First-principles data

As$_2$TeSe$_2$ in C2/m by r²SCAN => bulk modulus K 18 GPa
Ti$_2$MoCd in P4/mmm by r²SCAN => bulk modulus K 127 GPa
AgSn$_2$Te$_3$ in P$\bar{3}$m1 by r²SCAN => bulk modulus K 50 GPa
orthorhombic YMnO3 in Pnma by r²SCAN => bulk modulus K 172 GPa
Sb2AsSe2 in C2/m by r2SCAN+rVV10 => bulk modulus K 32 GPa
WFe$_2$ Laves phase by r²SCAN => bulk modulus K 229 GPa
Sn$_5$Se$_6$ in C2/m by r2SCAN+rVV10 => bulk modulus K 42 GPa
Li$_2$Ca$_2$Ta$_3$O$_{10}$ in I4/mmm by r²SCAN => bulk modulus K 129 GPa